Task: estimate the DFT-r2SCAN result for tetragonal La₂MgRh₄Ge₃ (112) [P4̄m2].
Answer: surface energy 1.19 J m⁻²

Q: What does DFT-r2SCAN give for spinel Fe₂GeO₄ (311)?
A: The surface energy is 0.78 J m⁻².

Task: estimate the DFT-HSE06 result for tetragonal BiGa₂S₄ [P4/nnc].
Answer: calculated minimum vertical gap between the valence and conduction bands 3.43 eV

Task: estimate the r2SCAN+rVV10 result for monoclinic FeSb₃O₇ [P2₁].
Answer: rigidity modulus 59 GPa and tensile modulus 146 GPa